Calculated properties

Compound; Space group; System; Theory; Remark; Result
SnGe; P2, monoclinic; -; PBEsol; -; atomic volume 22.6 Å³ per atom
Sn2ZrNbO6; R3m; -; MACE-MPA-0 (machine-learned potential); -; C44 16.03 GPa
BaSr3Pb4; Cm; -1% biaxial strain in the (001) plane; PBE; -; atomic volume 38.2 Å³ per atom
Sc2Bi2Te3; R-3m, rhombohedral; -; PET-MAD-S 1.6 (machine-learned potential); doubtful: it includes the strain energy of another functional's geometry; ΔE_f -0.28 eV/atom